{"formula": "LaPt4Hg", "sg": "F-43m", "case": "(311) surface", "xc": "DFT (LDA)", "surface formation energy [J/m2]": 1.78}
{"formula": "Nb10Zn2C7", "sg": "Pm", "xc": "DFT (r2SCAN)", "magnetic moment [μB per atom]": 0.00}
{"formula": "HfTa3", "sg": "Fm-3m", "case": "(331) surface", "xc": "r2SCAN+rVV10", "work function Φ [eV]": 4.10}
{"formula": "Er4Ir3Pt9", "sg": "Pm-3m", "xc": "DFT (r2SCAN)", "E_f [eV per atom]": -0.99}
{"formula": "Ca2HfGeO6", "sg": "P2_1/c", "xc": "hybrid DFT (HSE06)", "calculated minimum direct band gap [eV]": 6.40, "mass per unit volume [g/cm3]": 6.16, "ΔE vs. competing phases [meV/atom]": 55}
{"formula": "CrZr2VN4", "sg": "Cm", "case": "(40-1) surface", "xc": "DFT (r2SCAN)", "surface formation energy [J/m2]": 1.63}
{"formula": "La3Ge2Si", "sg": "Pnma", "xc": "DFT (r2SCAN)", "mass per unit volume [g/cm3]": 6.13, "ΔE vs. competing phases [meV/atom]": 28, "crystal binding energy relative to isolated atoms [eV per atom]": 4.92, "total DOS at the Fermi energy [per eV per atom]": 0.73}
{"formula": "Ce2Ta2C3(0001)", "sg": "R-3m", "xc": "DFT (r2SCAN)", "surface formation energy [J/m2]": 0.71}
{"formula": "SnTe3(100)", "sg": "C2/m", "xc": "r2SCAN+rVV10", "surface formation energy [J/m2]": 0.24}
{"formula": "RuZn", "sg": "R-3m", "xc": "DFT (r2SCAN)", "magnetic moment [μB per atom]": 0.00}
{"formula": "Ba2Zr2Al7Te", "sg": "P-3m1", "xc": "DFT (r2SCAN)", "⟨γ⟩_Wulff [J/m2]": 0.82, "fraction of the Wulff shape covered by the predominant {hkl} family [%]": 21, "ECS flatness": 1.44, "degree of elongation of the equilibrium particle shape": 1, "sphericity Ψ of the equilibrium particle shape": 0.93, "formation energy of a 5-nanometer particle [eV per atom]": -0.496}
{"formula": "MoSn15Ge31Si16As", "sg": "P1", "xc": "DFT (r2SCAN)", "mass per unit volume [g/cm3]": 4.92, "ΔE vs. competing phases [meV/atom]": 101, "crystal binding energy relative to isolated atoms [eV per atom]": 3.87}
{"formula": "Zn3MoN4", "sg": "Pnma", "xc": "hybrid DFT (HSE06)", "magnetic moment [μB per atom]": 0.00}
{"formula": "KCa4Hg2TlC16", "sg": "P-3m1", "xc": "r2SCAN+rVV10", "volume per atom [Å3/atom]": 15.5}
{"formula": "MoSi2N4", "sg": "R3m", "xc": "r2SCAN+rVV10", "modulus of rigidity (G) [GPa]": 87, "Young's modulus of elasticity [GPa]": 213}
{"formula": "Ni7Pd3", "sg": "C2/m", "xc": "DFT (r2SCAN)", "maximum atomic magnetic moment μ_max [Bohr magnetons]": 0.93, "saturation magnetization [T]": 0.65, "absolute spin polarisation at the Fermi level [%]": 78, "ferromagnetic stabilization energy relative to the lowest competing magnetic order [meV per magnetic atom]": 44}